Q: What does HSE06-D3(BJ)//r²SCAN+rVV10 with a CCSD(T) cluster correction give for the reaction H(g) + Cl* → HCl(g) (abstraction by a radical) at a surface Si atom on Cl-covered Si(001)-2×1, strained by −1.5% in its plane (2.29 nm² cell) (remark: not checked against measurements)?
A: The adsorption energy before reaction (negative if bound) is -0.01 eV, the reaction energy (from the separated reactants to the separated products) is -0.37 eV, the reaction energy (from the separated reactants to the adsorbed products, before desorption) is -0.58 eV and the desorption energy of the gaseous product is 0.21 eV.

Q: What does RPBE//r²SCAN+rVV10 give for the etch step (*Ge)2(*SiH)GeH + CF3(g) → (*Ge)2(*SiH)Ge• + CHF3(g) (CF3• taking H) on Si0.5Ge0.5(100)-(2×1), with one H on each dimer atom (lateral cell area of 1.22 nm²) (remark: not checked against measurements; one random arrangement of the alloy)?
A: The adsorption energy before reaction (negative if bound) is 0.18 eV, the reaction energy (from the separated reactants to the separated products) is -1.55 eV, the reaction energy (from the separated reactants to the adsorbed products, before desorption) is -1.42 eV and the desorption energy of the gaseous product is -0.13 eV.

Q: What does RPBE//r²SCAN+rVV10 give for the reaction Ge-H* + Hf(NMe2)4 → Ge-Hf(NMe2)3* + HNMe2 (ligand exchange on a hydrogen-ended surface) on Ge(111) whose outermost Ge atoms each hold one H (1.25 nm² slab cell) (remark: not checked against measurements)?
A: The adsorption energy before reaction (negative if bound) is 0.62 eV, the reaction energy (from the separated reactants to the separated products) is 0.43 eV, the reaction energy (from the separated reactants to the adsorbed products, before desorption) is 0.90 eV and the desorption energy of the gaseous product is -0.46 eV.

Task: estimate the RPBE//r²SCAN+rVV10 result for the reaction O-H* + MoCl5 → O-MoCl4* + HCl (first ligand exchange) on α-cristobalite SiO2(101) with single silanols (one OH per surface Si) at 4.9 per nm² (1.63 nm² slab cell) (remark: not checked against measurements).
Answer: adsorption energy before reaction (negative if bound) 0.38 eV, reaction energy (from the separated reactants to the separated products) 0.04 eV, reaction energy (from the separated reactants to the adsorbed products, before desorption) 0.37 eV and desorption energy of the gaseous product -0.33 eV

Task: estimate the r²SCAN+rVV10 result for the reaction SiH4(g) → SiH3* + H* (dissociative adsorption) at the two atoms of one dimer (bare Si and bare Si) on clean silicon (001) 2×1 surface with one tin atom in the nearest like top-layer site not bonded to the site (2.36 nm² slab cell) (remark: not checked against measurements).
Answer: adsorption energy before reaction (negative if bound) -0.37 eV and reaction energy (from the separated reactants to the product) -2.21 eV

Task: estimate the rev-vdW-DF2//r²SCAN+rVV10 result for the reaction O-H* + Ta(NtBu)(NEt2)3 → O-Ta(NtBu)(NEt2)2* + HNEt2 (first ligand exchange) on hydroxylated m-HfO2(-111), OH_t = 2.3 nm⁻² and OH_br = 2.3 nm⁻² (t = terminal, br = bridging) (1.31 nm² slab cell) (remark: not checked against measurements).
Answer: adsorption energy before reaction (negative if bound) -1.41 eV, reaction energy (from the separated reactants to the separated products) -0.45 eV, reaction energy (from the separated reactants to the separated products, at the best site found) -2.13 eV, reaction energy (from the separated reactants to the adsorbed products, before desorption) -1.49 eV and desorption energy of the gaseous product 1.03 eV

Q: What does HSE06-D3(BJ)//r²SCAN+rVV10 give for the ligand transfer F* + AlCl(CH3)2 → Cl* + AlF(CH3)2, which hands Cl to a top Al atom (originally bonded to 6 F) on six-coordinate site of α-AlF3(01-12) (lateral cell area of 1.92 nm²) (remark: not checked against measurements)?
A: The adsorption energy before reaction (negative if bound) is -2.25 eV, the reaction energy (from the separated reactants to the separated products) is 0.10 eV, the reaction energy (from the separated reactants to the adsorbed products, before desorption) is -2.61 eV and the desorption energy of the gaseous product is 2.71 eV.

Q: What does rev-vdW-DF2//r²SCAN+rVV10 give for the reaction NH3(g) → NH2* + H* (dissociative adsorption) at two neighbouring atoms of a step's edge (bare Si and bare Si) on bilayer-stepped 4H-SiC(000-1), otherwise H-saturated (2.62 nm² slab cell) (remark: not checked against measurements; a structure isn't fully relaxed; its electronic state is in doubt)?
A: The adsorption energy before reaction (negative if bound) is -1.27 eV and the reaction energy (from the separated reactants to the product) is -3.41 eV.

Task: estimate the r²SCAN+rVV10 result for the ligand transfer F* + SiCl2(CH3)2 → Cl* + SiFCl(CH3)2, which hands Cl to a top Al atom (originally bonded to 4 F and 2 O) on amorphous AlOF (1.39 nm² cell) (remark: not checked against measurements; one site of one small amorphous model; the starting site has a lower form).
Answer: adsorption energy before reaction (negative if bound) -0.82 eV, reaction energy (from the separated reactants to the separated products) -0.14 eV, reaction energy (from the separated reactants to the adsorbed products, before desorption) -1.28 eV and desorption energy of the gaseous product 1.14 eV

Q: What does RPBE//r²SCAN+rVV10 give for the reaction N-H* + SiH2Cl2 → N-SiHCl2* + H2 (first ligand exchange) on β-Si3N4(0001) (NH2: 6.0/nm², NH: 6.0/nm²) (periodic cell with a 1.50 nm² cross section) (remark: not checked against measurements)?
A: The adsorption energy before reaction (negative if bound) is 0.38 eV.

Q: What does HSE06-D3(BJ)//r²SCAN+rVV10 give for the ligand transfer F* + BCl3 → Cl* + BFCl2, which hands Cl to a top Sn atom (originally bonded to 5 O and 1 F) on fluorinated rutile SnO2(110) slab with 9.3 surface F per nm² (lateral cell area of 1.29 nm²) (remark: not checked against measurements; sensitive to the slab's thickness)?
A: The adsorption energy before reaction (negative if bound) is -0.44 eV, the reaction energy (from the separated reactants to the separated products) is -0.92 eV, the reaction energy (from the separated reactants to the adsorbed products, before desorption) is -1.24 eV and the desorption energy of the gaseous product is 0.32 eV.

Task: estimate the HSE06-D3(BJ)//r²SCAN+rVV10 result for the reaction CH3(g) + H* → CH4(g) (abstraction by a radical) at a surface P atom on H-terminated GaP(001)-(2×2) (each dimer carrying one hydrogen atom, supercell area 1.18 nm²) (remark: not checked against measurements).
Answer: adsorption energy before reaction (negative if bound) -0.16 eV, reaction energy (from the separated reactants to the separated products) -1.28 eV, reaction energy (from the separated reactants to the adsorbed products, before desorption) -1.48 eV and desorption energy of the gaseous product 0.20 eV

Task: estimate the RPBE//r²SCAN+rVV10 result for the reaction In(CH3)3(g) → In(CH3)2* + CH3* (dissociative adsorption) at the two atoms of one dimer (bare As and bare As) on clean GaAs(001) beta2(2x4) (outermost-layer dimer, 2.55 nm² slab cell) (remark: not checked against measurements).
Answer: adsorption energy before reaction (negative if bound) 0.21 eV and reaction energy (from the separated reactants to the product) -0.37 eV

Task: estimate the r²SCAN+rVV10 result for the ligand transfer F* + SiCl(CH3)3 → Cl* + SiF(CH3)3, which hands Cl to a top Zn atom (originally bonded to 4 F and 1 O) on fluorinated wurtzite ZnO(10-10), with 11.9 F per nm² (1.34 nm² cell) (remark: not checked against measurements; the surface is metastable, as it has a lower form).
Answer: adsorption energy before reaction (negative if bound) -0.71 eV, reaction energy (from the separated reactants to the separated products) -0.94 eV, reaction energy (from the separated reactants to the adsorbed products, before desorption) -1.18 eV and desorption energy of the gaseous product 0.25 eV